Task: estimate the r2SCAN result for a Ga atom (bonded to 4 O; 3.94 Å from the defect) at interstitial H (charge -1; as H on metal; nearest metals Ga at 1.5 Å, Ga at 2.8 Å, Zn at 3.0 Å, Ga at 3.1 Å and Zn at 3.7 Å) in underdense amorphous InGaZnO₄ of density 5.24 g/cm³ (remark: such values missed their lab check; a learned potential made the glass; usually not the lowest form at this charge).
Answer: ⁷¹Ga QCC (C_Q) 14.4 MHz and EFG asymmetry parameter η 0.52